First-principles data

SrCo2As4 [Fddd] was studied in PBE, where its largest atomic spin magnetic moment equals 0.460 Bohr magnetons. cubic LaCoO3 [No. 221] was studied in rSCAN (remark: doubtful), where its largest atomic spin magnetic moment equals 1.563 Bohr magnetons.